Compound; Space group; System; Theory; Average DOS within approximately ±0.4 eV of the Fermi level [states/eV per atom]
Sr2CaPt6PdB2; P-1; -; r2SCAN meta-GGA; 0.226
Al5CuNi2; R3m, no. 160; -; r²SCAN+rVV10; 0.432
CaCuLaPd; Amm2, no. 38; barium substituting for lanthanum, 1 in 6; r²SCAN+SOC; 0.633
GaNZr3; Cmcm, no. 63; -; r²SCAN+D3(BJ); 0.542